Simulation summary

Formula	Space group	System	Theory	Result
Zr5Ru6Al	C2/m	Hf substituting for Zr (site 3 of 3), 1 in 10	PBEsol	substitution energy -0.26 eV
CoIr2Zn	P4mm	(110) surface, t_film = 5.7 Å	HSEsol	magnetic moment 0.54 μB per atom
Ag2Zn4AlGaO8	Amm2	-	LAK	electron effective mass 0.25 electron masses
Ga2TiZr2	P4/mbm	-	PBEsol	density of states within about 0.2 eV of the Fermi level 1.094 states/eV per atom; spin polarisation near the Fermi level 1.41 %; largest spin moment on one atom 0.591 μB